First-principles data

formula, symmetry, case, theory, remark, result
1T-TiTe2, P-3m1, "Al substituting for Ti, 1 in 9", OFR2, -, electronic density of states near the Fermi level (within about 0.4 eV) 0.441 states/eV per atom
MgCu5, R32, "(10-10) surface, 5.2 Å film", BEEF-vdW, -, work function 4.3 eV
tetragonal Al4CoCu3, P4/mmm, "(110) slab, slab thickness = 4.1 Å", DFT-r2SCAN, -, mean nearest-neighbour (NN) spacing 2.516 angstrom; slab thickness d between the centres of the outermost atoms 2.132 angstrom; minimum interatomic distance 2.481 angstrom
WAs2, C2/m, "Re substituting for W, 1 in 12", DFT-PBEsol, -, energy of substitution 0.4 eV
rhombohedral CuF6Ni, R-3, "(11-20) slab, slab thickness = 7.3 Å", DFT-r2SCAN, doubtful, electron affinity 8.7 eV
rhombohedral Ca2Cl2S, R-3m, "free-standing 2D crystal, N = 2 layers", TASK, -, IP 7.6 eV
NiPt2Y3, -, "film with its surfaces parallel to the (110) planes, film thickness ~12 Å, {110}-oriented with respect to the parent cubic axes", DFT-PBEsol, -, work function 3.3 eV
Nb3B2, P4/mbm, "Ti substituting for Nb (6-fold site), 1 in 18", DFT-HSE06, -, electronic density of states near the Fermi level (within about 0.4 eV) 0.266 states/eV per atom
monoclinic ordered Ga0.125Al0.875Sb, Cm, "Va_Sb⁰ (site 4 of 8), 32 atoms per supercell, pure elements as reference", DFT-PBEsol, doubtful: it relaxed to a cell whose proportions differ from the given one's by over 8%, ΔE_f 3.0 eV
PdNiGe, P-62m, -, DFT-r2SCAN, -, electronic density of states near the Fermi level (within about 0.2 eV) 0.279 states/eV per atom
Cs2NbSBr5, I4mm, "neutral Br vacancy (site 1 of 2), 36-atom cell", r2SCAN+D3(BJ)-ATM, -, total spin moment per cell 1 μ_B; maximum local spin moment 0.466 μ_B
CoMn2O6, -, free-standing 2D crystal, DFT-r2SCAN, -, IP 8.5 eV